DFT results

r²SCAN gives Th2TaIr5O2 [I4/mmm] a bulk modulus of 206 GPa.
r2SCANh gives NaMnRuF6 [P42nm] a largest atomic moment of 4.23 μB, a magnetisation of 0.00 T and a lead of parallel spins over the best other order of -1 meV per magnetic atom.